formula	space group	theory	result	expt.
ordered LiBr₀.₂Cl₀.₈	I4/m	DFT-PBE	net spin moment 0.0 Bohr magnetons per atom	-
potassium chloropalladite	P4/mmm	HSE06 with spin-orbit coupling	ΔEg (smallest vertical gap minus band gap, HSE06 with SOC) 0.00 eV; decrease in the HSE06 bandgap on including SOC 0.06 eV	-
Li₂CdGe	F4̄3m	DFT-r2SCAN	bulk elastic modulus 49 GPa	-
Mn₃Fe₈AlS₁₆	Pm	DFT-r2SCAN	atomic volume 18 A^3/atom	-
P₄O₃S₆	P2₁/m	r2SCAN+D4	computed VBM–CBM gap 3.4 eV	-
Sr₂VH₂O₂	I4/mmm	r2SCAN linear response, Monte Carlo	T_N (linear response) 245 K	-
P	Cmmm	r2SCAN+rVV10	net spin moment 0.0 Bohr magnetons per atom	-
double perovskite La₂CoTiO₆	-	r2SCAN+U	calculated density 6.45 g/cm³; decomposition energy ΔEd (compound minus competing phases) -31 meV per atom	-
Mn2F5	C2	r2SCAN+U	highest magnetic moment on any atom 4.04 μ_B; magnetisation μ0M 0.00 T; ferromagnetic stabilization energy relative to the lowest competing magnetic order -10 meV per magnetic atom	-
YCo4Al	P6222	DFT-r2SCAN	atomic volume 15 A^3/atom	-
MoMnSn₄	I422	DFT-r2SCAN	atomic volume 21 A^3/atom	-
Lu2Rh5B2	Pbam	DFT-PBE	atomic volume 15 A^3/atom	-
eldfellite-type NaV(SO₄)₂	-	r2SCAN+U	calculated density 2.99 g/cm³; decomposition energy ΔEd (compound minus competing phases) -11 meV per atom	-
CsNiScTe₃	Cmcm	DFT-r2SCAN	formation energy -1.0 eV per atom	-
LuBiO₂Cl₂	R3m	r2SCAN+rVV10	calculated density 6.84 g/cm³; decomposition energy ΔEd (compound minus competing phases) 102 meV per atom; cohesive energy (E_coh) 4.92 eV per atom	-
Ba2CrVO6	Fm-3m	DFT-r2SCAN	atomic volume 12 A^3/atom	-
Ba₂AgReO₆	Fm3̄m	DFT-r2SCAN	computed VBM–CBM gap 1.2 eV	-
two-layer pseudowollastonite (monocalcium silicate)	C2/c	DFT-r2SCAN	calculated density 2.92 g/cm³; decomposition energy ΔEd (compound minus competing phases) 17 meV per atom; cohesive energy (E_coh) 6.31 eV per atom	density = 2.9 g/cm³ (pseudowollastonite)
Rb2WO4	P21/m	DFT-PBE	net spin moment 0.0 Bohr magnetons per atom	-
ordered Cs₀.₅Rb₀.₅Au	Fm3̄m	r2SCAN+rVV10	bulk elastic modulus 18 GPa	-
wurtzite manganous oxide	-	r2SCAN+U	calculated density 4.43 g/cm³; decomposition energy ΔEd (compound minus competing phases) -59 meV per atom	MnO (Fm-3m): density = 5.43 g/cm³ (293 K)
RbSnF₃	P2₁/m	rev-vdW-DF2	formation energy -2.6 eV per atom	-
MnCoSb	Pnma	DFT-r2SCAN	atomic volume 17 A^3/atom	-
Cr₄Re₂B₃	I4/mcm	DFT-r2SCAN	atomic volume 10 A^3/atom	-